{"formula": "crystalline InGaZnO₄ (R3m) at a substitutional Tl doping level of 1.4×10²¹/cm³ (Ga-site fraction 11.1%)", "case": "crystal with Ga and Zn in separate layers, periodic array of neutral dopants, at the undoped r2SCAN lattice, no spin-orbit coupling", "xc": "TASK on r2SCAN geometries", "remark": "not checked against measurements", "v_doped/v_undoped (conduction band velocity, supercell folding corrected, at the filling level for one electron per dopant)": 0.86, "spectral weight of the unfolded conduction band at the hypothetical E_F for n = N_dopant [%]": 54, "Tl character of the conduction band at the Fermi level corresponding to one electron per dopant [%]": 30, "conduction-band character from the original atom on the dopant site before substitution, at the one-electron-per-dopant Fermi level [%]": 2.1}
{"formula": "hexagonal 2H-MoSe₂ (P63/mmc) with Mo sites 3.12% occupied by Nb (5.0×10²⁰ dopants/cm³)", "case": "bulk layered crystal, periodic array of neutral dopants, at the undoped r2SCAN+rVV10 lattice, no spin-orbit coupling", "xc": "r2SCAN on r2SCAN+rVV10 geometries", "remark": "not checked against measurements", "v_doped/v_undoped (band velocity at the Fermi surface, supercell folding corrected)": 0.96, "Fermi-surface spectral weight of the unfolded band [%]": 81, "projection of the band onto Nb atoms at the Fermi surface [%]": 5.5, "pre-doping band weight on the replaced atom at E_F [%]": 2.2}